Simulation summary

Calculations on a surface N atom (bonded to 3 Si; 3.7 Å below the adsorbate-free surface's top heavy atom) beside reacted CF3COOH (split into C2F3O2 (on Si) and H (on N)) on amorphous Si3N4 with 4.3 NH2 and 4.3 NH per nm² (coverage 0.86 per nm²) with PBEsol ΔSCF on r²SCAN+rVV10 geometries (remark: its lab check passed, but had no case like this; one small patch, and a learned potential made the glass; the surface is metastable, as it has a lower form; other products may be lower) yield a core-level N 1s binding energy (from the vacuum level of the adsorbate-free surface, calibrated to one measured line) of 401.32 eV and a core-level N 1s binding-energy shift (relative to the substrate's own line) of 0.15 eV.